Calculated properties

Q: What does r2SCAN meta-GGA give for Cu6Pt5 (space group P1)?
A: The plasma frequency is 3.77 eV, the rms Fermi velocity is 3.58 ×10⁵ m/s, the resistivity times mean free path is 13.9 ×10⁻¹⁶ Ω m², the lowest plasma frequency is 3.20 eV, the highest plasma frequency is 4.14 eV and the resistivity times mean free path along best axis is 11.2 ×10⁻¹⁶ Ω m².

Task: estimate the r2SCAN meta-GGA result for AuIn2La2 (space group C2/m).
Answer: plasma frequency 2.35 eV, rms Fermi velocity 2.85 ×10⁵ m/s, resistivity times mean free path 27.8 ×10⁻¹⁶ Ω m², lowest plasma frequency 1.70 eV, highest plasma frequency 2.99 eV and resistivity times mean free path along best axis 19.0 ×10⁻¹⁶ Ω m²

Task: estimate the r2SCAN meta-GGA result for Nb6NiRu (space group I4/mmm).
Answer: plasma frequency 4.29 eV, rms Fermi velocity 3.14 ×10⁵ m/s, resistivity times mean free path 10.4 ×10⁻¹⁶ Ω m², lowest plasma frequency 3.37 eV, highest plasma frequency 4.68 eV and resistivity times mean free path along best axis 9.07 ×10⁻¹⁶ Ω m²

Task: estimate the r2SCAN meta-GGA result for CaPtY2 (space group Cmcm).
Answer: plasma frequency 2.11 eV, rms Fermi velocity 2.35 ×10⁵ m/s, resistivity times mean free path 27.6 ×10⁻¹⁶ Ω m², lowest plasma frequency 1.82 eV, highest plasma frequency 2.54 eV and resistivity times mean free path along best axis 19.6 ×10⁻¹⁶ Ω m²

Task: estimate the r2SCAN meta-GGA result for CCo2P2Sr2 (space group C2/m).
Answer: plasma frequency 2.41 eV, rms Fermi velocity 3.03 ×10⁵ m/s, resistivity times mean free path 28.1 ×10⁻¹⁶ Ω m², lowest plasma frequency 1.63 eV, highest plasma frequency 2.85 eV and resistivity times mean free path along best axis 20.4 ×10⁻¹⁶ Ω m²

Task: estimate the r2SCAN meta-GGA result for NiS3SrZr (space group Cmcm).
Answer: plasma frequency 0.50 eV, rms Fermi velocity 1.39 ×10⁵ m/s, resistivity times mean free path 293 ×10⁻¹⁶ Ω m², lowest plasma frequency 0.23 eV, highest plasma frequency 0.69 eV and resistivity times mean free path along best axis 166 ×10⁻¹⁶ Ω m²

Task: estimate the r2SCAN+rVV10 result for CaCoSi (space group P4/nmm).
Answer: plasma frequency 3.92 eV, rms Fermi velocity 4.90 ×10⁵ m/s, resistivity times mean free path 16.1 ×10⁻¹⁶ Ω m², lowest plasma frequency 3.64 eV, highest plasma frequency 4.42 eV and resistivity times mean free path along best axis 13.4 ×10⁻¹⁶ Ω m²

Q: What does r2SCAN meta-GGA give for Cu2LiSi (space group Fm-3m)?
A: The plasma frequency is 7.78 eV, the rms Fermi velocity is 11.1 ×10⁵ m/s and the resistivity times mean free path is 9.11 ×10⁻¹⁶ Ω m².

Task: estimate the r2SCAN+rVV10 result for Y6GeAs2Te3 (space group C2/m).
Answer: plasma frequency 3.72 eV, rms Fermi velocity 6.70 ×10⁵ m/s, resistivity times mean free path 24.9 ×10⁻¹⁶ Ω m², lowest plasma frequency 3.10 eV, highest plasma frequency 4.07 eV and resistivity times mean free path along best axis 20.8 ×10⁻¹⁶ Ω m²

Task: estimate the r2SCAN meta-GGA result for Mg5Pd3 (space group P-62m).
Answer: plasma frequency 6.18 eV, rms Fermi velocity 8.37 ×10⁵ m/s, resistivity times mean free path 11.8 ×10⁻¹⁶ Ω m², lowest plasma frequency 5.59 eV, highest plasma frequency 6.46 eV and resistivity times mean free path along best axis 11.7 ×10⁻¹⁶ Ω m²

Q: What does r2SCAN meta-GGA give for B2Fe2Lu (space group I4/mmm)?
A: The plasma frequency is 4.36 eV, the rms Fermi velocity is 5.08 ×10⁵ m/s, the resistivity times mean free path is 13.9 ×10⁻¹⁶ Ω m², the lowest plasma frequency is 4.22 eV, the highest plasma frequency is 4.64 eV and the resistivity times mean free path along best axis is 13.7 ×10⁻¹⁶ Ω m².

Task: estimate the r2SCAN meta-GGA result for CaCuGa6 (space group P4/mmm).
Answer: plasma frequency 5.40 eV, rms Fermi velocity 9.26 ×10⁵ m/s, resistivity times mean free path 16.7 ×10⁻¹⁶ Ω m², lowest plasma frequency 4.06 eV, highest plasma frequency 5.96 eV and resistivity times mean free path along best axis 14.1 ×10⁻¹⁶ Ω m²